Simulation summary

Task: estimate the r2SCAN+rVV10 result for Sr3As4 in Fdd2.
Answer: net magnetization 0.00 μB per atom

Task: estimate the PBE result for Ag2Be6S7 in I-4m2, tetragonal.
Answer: net magnetization 0.00 μB per atom

Task: estimate the r2SCAN result for AgHgF4 in I4/mcm.
Answer: net magnetization 0.00 μB per atom

Q: What does HSEsol give for GaTaO4 in I4_1md, tetragonal?
A: The net magnetization is 0.00 μB per atom.

Q: What does r2SCAN+rVV10 give for CsTl2NbS4 in I-42m?
A: The net magnetization is 0.00 μB per atom.

Task: estimate the r2SCAN+rVV10 result for KNb2O3N in Pmm2, orthorhombic.
Answer: net magnetization 0.00 μB per atom

Task: estimate the r2SCAN+U result for Li2NiFe2O5 in C2/c, monoclinic.
Answer: net magnetization 0.00 μB per atom

Task: estimate the PBE result for BaS2 in C2/c, monoclinic.
Answer: net magnetization 0.00 μB per atom

Q: What does HSEsol give for BaAuAs in P6_3/mmc, hexagonal?
A: The net magnetization is 0.00 μB per atom.

Task: estimate the r2SCAN+rVV10 result for RbVCl3 in P6_3/mmc, hexagonal.
Answer: net magnetization 0.00 μB per atom

Task: estimate the r2SCAN+rVV10 result for Cs2IrO3 in Immm, orthorhombic (remark: the magnetic order is undecided).
Answer: net magnetization 0.27 μB per atom

Q: What does r2SCAN+U give for NiTiO2F2 in I4_1md, tetragonal?
A: The net magnetization is 0.00 μB per atom.